Calculated properties

reaction Ru(EtCp)2* → Ru(cyclo[C(CH2CH3)CCHCHCH])(EtCp)* + H* on Ru(10-15) precovered with 5.9 NH per nm², simulation cell of 1.69 nm² in the surface plane
functional: harmonic transition-state theory on rev-vdW-DF2
remark: this method missed its lab check on clean surfaces' barriers; the layer rearranges into a higher form than its reference, and a lower one may exist; an adsorbate's ring lies on the surface, and has nearly left its metal; an adsorbed state may be short-lived; the search may have missed a lower arrangement of the layer; the barrier may be too low, as DFT didn't follow the whole path; may be too fast, as any rise to the separated fragments isn't counted
log₁₀ of the forward rate constant kf (s⁻¹) at 200 °C: 10.5
log₁₀ of the forward rate constant kf (s⁻¹) at 300 °C: 11.0
log₁₀ of the forward rate constant kf (s⁻¹) at 400 °C: 11.3

the reaction CH3CH2I* → C2H5* + I* on Rh(111) precovered with 2.5 Me-amd per nm², 1.57 nm² cell, Me-amd: N,N'-dimethylacetamidinate
functional: harmonic transition-state theory on RPBE//rev-vdW-DF2
remark: the reactant is unbound in this method, so this means little
log₁₀ of the forward rate constant kf (s⁻¹) at 200 °C: 3.6
log₁₀ of the forward rate constant kf (s⁻¹) at 300 °C: 5.1
log₁₀ of the forward rate constant kf (s⁻¹) at 400 °C: 6.1